Simulation summary

When the (110) surface of FeCoPt (I4mm) (5.7 Å film) is calculated with HSE06 hybrid DFT (remark: doubtful: the cells may be in different spin or electronic states, so their differences needn't come from the stated change), the DOS within ~0.2 eV of E_F is 0.270 states/eV per atom, the spin polarization around the Fermi energy is -17.52 % and the maximum spin magnetic moment on a single atom is 3.522 Bohr magnetons.

We ran MS-B86bl on a (110) slab of intermetallic NiAl5 (thickness ~8 Å, Ti replacing the outermost Al atoms) and found that its DOS within ~0.2 eV of E_F is 0.661 states/eV per atom, its spin polarization around the Fermi energy is 3.00 % and its maximum spin magnetic moment on a single atom is 0.498 Bohr magnetons.

When an orthorhombic intermetallic Ir2Ni(001) slab (Immm) (slab thickness = 11.7 Å) is calculated with r2SCAN meta-GGA, the DOS within ~0.2 eV of E_F is 1.364 states/eV per atom.

We ran r2SCAN+rVV10 on a tetragonal tungsten molybdenum oxide WMo2O6(001) slab (P42/mnm) (slab thickness = 4.0 Å) and found that its DOS within ~0.2 eV of E_F is 0.194 states/eV per atom.

We ran r2SCAN+SOC on a tetragonal yttrium iridium silicide YIrSi3(100) slab (I4mm) (slab thickness = 8.3 Å) and found that its DOS within ~0.2 eV of E_F is 0.387 states/eV per atom.

When a tetragonal copper bismuth oxide(100) slab (I4/mmm) (slab thickness = 3.9 Å) is calculated with DFT-LDA, the DOS within ~0.2 eV of E_F is 0.278 states/eV per atom.

We ran r2SCAN-L on the (11-20) surface of Ba2NiZn (R3m) (8.7 Å film) and found that its DOS within ~0.2 eV of E_F is 0.762 states/eV per atom.

We ran r2SCAN+SOC on a trigonal intermetallic Nb5Mo4(10-10) slab (P-3m1) (slab thickness = 7.8 Å) and found that its DOS within ~0.2 eV of E_F is 0.873 states/eV per atom.

We ran HSE06 hybrid DFT on the (100) surface of TiWO3 (C2/m) (5.2 Å film) and found that its DOS within ~0.2 eV of E_F is 0.324 states/eV per atom.

We ran HSE06 hybrid DFT on a tetragonal intermetallic CuGaAl(100) slab (P4/nmm) (slab thickness = 4.1 Å) (remark: doubtful) and found that its DOS within ~0.2 eV of E_F is 0.305 states/eV per atom.

When an orthorhombic intermetallic YbNiGa(001) slab (Pnma) (slab thickness = 14.7 Å) is calculated with HSEsol, the DOS within ~0.2 eV of E_F is 0.503 states/eV per atom.

When a monoclinic Hf5C4N(100) slab (C2/m) (slab thickness = 14.1 Å) is calculated with HSE06 hybrid DFT, the DOS within ~0.2 eV of E_F is 0.218 states/eV per atom.

We ran BEEF-vdW on an orthorhombic intermetallic CoCuInBi(110) slab (Pmc21) (slab thickness = 12.9 Å) and found that its DOS within ~0.2 eV of E_F is 0.791 states/eV per atom.

We ran r2SCAN+D3(BJ) on the (110) surface of Zr2NbIn (P4/mmm) (5.0 Å film) and found that its DOS within ~0.2 eV of E_F is 1.179 states/eV per atom.

We ran DFT (PBEsol) on orthorhombic intermetallic TaNbCo (Fmmm) and found that its DOS within ~0.2 eV of E_F is 0.859 states/eV per atom, its Hill shear modulus is 77.52 GPa, its Young's modulus E in the Hill approximation is 208.9 GPa, its Poisson's ratio ν_H in the Hill approximation is 0.347, its polycrystalline P-wave velocity is 5.209 km s⁻¹ and its transverse wave speed c_T in a polycrystalline solid is 2.518 km s⁻¹.

We ran r2SCAN meta-GGA on an orthorhombic yttrium nickel phosphide Y2NiP(010) slab (Amm2) (slab thickness = 11.6 Å) and found that its DOS within ~0.2 eV of E_F is 0.871 states/eV per atom.

When an orthorhombic intermetallic Rh5Sn(010) slab (Cmmm) (slab thickness = 11.6 Å) is calculated with DFT-LDA, the DOS within ~0.2 eV of E_F is 1.333 states/eV per atom.

When the (110) surface of MnRh2Ga (Fm-3m) (8.4 Å film) is calculated with r2SCAN meta-GGA, the DOS within ~0.2 eV of E_F is 0.622 states/eV per atom, the spin polarization around the Fermi energy is 29.47 % and the maximum spin magnetic moment on a single atom is 4.220 Bohr magnetons.

When a tetragonal YPdBC(100) slab (P4/nmm) (slab thickness = 11.1 Å) is calculated with r2SCAN+D3(BJ), the DOS within ~0.2 eV of E_F is 0.209 states/eV per atom.

When trigonal dysprosium aluminum silicide DyAl2Si2 (P-3m1) is calculated with DFT (PBEsol) (remark: not the ground state), the DOS within ~0.2 eV of E_F is 1.464 states/eV per atom, the spin polarization around the Fermi energy is -86.40 % and the maximum spin magnetic moment on a single atom is 4.627 Bohr magnetons.

When a hexagonal calcium rhodium indium germanide Ca3RhIn3Ge2(10-10) slab (P-62m) (slab thickness = 19.0 Å) is calculated with r2SCAN meta-GGA, the DOS within ~0.2 eV of E_F is 0.623 states/eV per atom.

We ran v2-sregTM on tetragonal cerium ruthenium silicide CeRuSi3 (I4mm) and found that its DOS within ~0.2 eV of E_F is 0.802 states/eV per atom.

When a tetragonal intermetallic TiVAl2(100) slab (I4/mmm) (slab thickness = 9.6 Å) is calculated with DFT (PBEsol), the DOS within ~0.2 eV of E_F is 0.769 states/eV per atom.

When a tetragonal niobium boride Nb3B2(101) slab (P4/mbm) (slab thickness = 5.8 Å) is calculated with r2SCAN+SOC, the DOS within ~0.2 eV of E_F is 0.606 states/eV per atom.